Simulation summary

SevenNet-l3i5 (machine-learned potential) run on Sb2Se3, neutral Sb(Se) (3-fold site) in a sheet, 35-atom host supercell, Se-rich regime finished: formation enthalpy = 1.42 eV
PET-OMAD-S (machine-learned potential) run on WZrSi2(010) surface (space group Pmc21, no. 26), t_film = 5.0 Å finished: specific surface energy = 2.12 J/m2
DFT (PBE) run on YAg2 (space group I4/mmm), (100) surface, 3.6 Å film finished: E_vac − E_F = 3.39 eV
DFT (PBE) run on GeSi5 (space group P3m1, no. 156), In(Si) (site 4 of 10), doped with 2.5% indium (remark: doubtful: the moment doesn't fit the electron count, so bands are partly filled on this k-mesh) finished: total magnetization of the cell = 0.556 μ_B, maximum local spin moment = 0.037 μ_B
DFT (PBEsol) run on TiSiO4 (space group P21, no. 4) finished: unit-cell parameter a = 5.588 Å, b lattice parameter = 9.111 Å, cell parameter along the c axis = 5.589 Å, angle between the a and c axes of the conventional cell = 120.0 degrees
PBE+D3(BJ) run on Sb2Se2Te (space group R-3m, no. 166), free-standing 2D crystal, 1L finished: mean distance to the closest neighbouring atom = 2.872 Å, thickness t measured between outermost atomic centres = 7.181 Å, unit-cell parameter a = 4.081 Å
r2SCAN meta-GGA run on Cd2HgS2Se(010) surface (space group Cm, no. 8), t_film = 8.3 Å finished: specific surface energy = 0.34 J/m2
r2SCAN meta-GGA run on monteponite (CdO), (001)-oriented surface, t_film = 9.4 Å finished: specific surface energy = 0.77 J/m2; vs experiment: CdO (Fm-3m): mean surface energy 0.5 J/m² (rough surface enthalpy from heat of dissolution of powder, heat of solution calorimetry)
PBE0@PBE run on TlInHfZrO6 (space group Cm) finished: calculated E_gap = 4.61 eV
DFT-LDA run on GeSb2SeTe3 (space group R3m, no. 160) (remark: doubtful: it includes the strain energy of another functional's geometry) finished: E_f = -0.10 eV atom⁻¹
DFT (PBE) run on α-Ta2C (space group P-3m1, no. 164), neutral V(C), biaxial ε_∥ = -1.5% on (0001), 27 atoms/cell finished: electronic DOS in a window of about ±0.4 eV centered on the Fermi energy = 0.383 states/eV per atom
DFT (PBEsol) run on HfZr5N6 (space group C2/m, no. 12), C(N) (next to 6 Zr), doped with 8.33% carbon finished: electronic DOS in a window of about ±0.4 eV centered on the Fermi energy = 0.310 states/eV per atom
SevenNet-l3i5 (machine-learned potential) run on C3Si(11-20) surface (space group R3m, no. 160), t_film = 4.3 Å finished: specific surface energy = 1.27 J/m2
DFT (PBE) run on HfNbAlC (space group P-3m1, no. 164), N(C) (next to 6 Nb), 1 of 8 replaced finished: unit-cell parameter a = 3.190 Å, cell parameter along the c axis = 14.15 Å, average distance from the dopant site to its 6 nearest neighbors = 2.196 Å, lattice volume change on a per-atom basis = -0.312 %
DFT (PBE) run on GeSiO4 (space group Pmn21) finished: calculated E_gap = 2.58 eV
DFT (PBE) run on InGaS3 (space group Cm, no. 8) finished: E_f = -0.60 eV atom⁻¹
r2SCAN meta-GGA run on InGaO3 (space group Cm, no. 8), As(O) (next to 2 Ga), 1 of 18 replaced finished: substitutional energy = 5.20 eV
DFT (PBEsol) run on PdAuSn6Bi2 (space group P2), (001) surface, 17.6 Å film (remark: doubtful) finished: electronic DOS in a window of about ±0.2 eV centered on the Fermi energy = 0.445 states/eV per atom
LAK run on YSc2AlN4 (space group Cm), O substituting for N (next to 1 Al, 4 Sc and 1 Y), 1 in 16 finished: calculated maximum bandgap in the neighbourhood of the Fermi energy = 1.160 eV, calculated E_LUMO − E_HOMO = 0.000 eV
DFT (PBEsol) run on InAl5N6 (space group Cm, no. 8), neutral V(Al) (site 4 of 5), 36 atoms per supercell (remark: doubtful: the cell isn't fully relaxed) finished: calculated maximum bandgap in the neighbourhood of the Fermi energy = 1.958 eV, calculated E_LUMO − E_HOMO = 0.000 eV
DFT (PBEsol) run on ordered BiSbSe1.5Te1.5, Cl(Te) (site 2 of 3) in a sheet, 1 of 6 replaced finished: substitutional energy = -0.47 eV
r2SCAN meta-GGA run on Ti5NbN6 (space group P-3m1, no. 164) finished: E_f = -1.84 eV atom⁻¹
DFT (PBE) run on ordered Zn0.5Cd0.5Te0.5Se0.5 (space group Pmm2, no. 25) finished: theoretical density = 5.393 g/cm^3, mean distance to the closest neighbouring atom = 2.612 Å, average distance between Cd and its 4 nearest neighbours = 2.760 Å, average distance between Zn and its 4 nearest neighbours = 2.604 Å
PBE+D3(BJ) run on TiPtSe4 (space group P-3m1, no. 164), neutral V(Se) (next to 3 Pt), 24 atoms per supercell finished: avg. 1NN radial relaxation around the defect (+ outward, − inward) = 0.009 Å, maximum host-atom displacement = 0.046 Å
DFT (PBE) run on ZnO (space group P42/mnm), (100) surface, 11.0 Å film (remark: doubtful: it includes the strain energy of another functional's geometry) finished: specific surface energy = 0.61 J/m2
HSE06@PBE run on ordered Sn0.25Ge0.25Si0.5O2 (space group Immm, no. 71), neutral V(O) (next to 1 Ge, 1 Si and 1 Sn), 36 atoms per supercell finished: calculated maximum bandgap in the neighbourhood of the Fermi energy = 3.359 eV, calculated E_LUMO − E_HOMO = 3.359 eV
revPBE run on CoCu2 (space group I4/mmm), (110) surface, 5.2 Å film (remark: doubtful: it includes the strain energy of another functional's geometry) finished: specific surface energy = 1.85 J/m2
DFT (PBE) run on CdHgZnS3(11-20) surface (space group P3m1, no. 156), t_film = 6.1 Å finished: electron affinity = 4.30 eV
DFT (PBEsol) run on ordered Hg0.5Zn0.5S (space group R3m, no. 160) finished: average volume per atom = 22.2 Å³ per atom
DFT (PBEsol) run on VTaC2(10-10) surface (space group R-3m, no. 166), t_film = 3.5 Å finished: E_vac − E_F = 4.03 eV
DFT (PBE) run on Ga2AlP3 (space group P3m1, no. 156), neutral V(P) (site 4 of 6), 36 atoms per supercell finished: avg. 1NN radial relaxation around the defect (+ outward, − inward) = -0.191 Å, maximum host-atom displacement = 0.196 Å
DFT (PBE) run on Ta2NbWCo12 (space group I4/mmm) (remark: doubtful: it includes the strain energy of another functional's geometry) finished: E_f = -0.16 eV atom⁻¹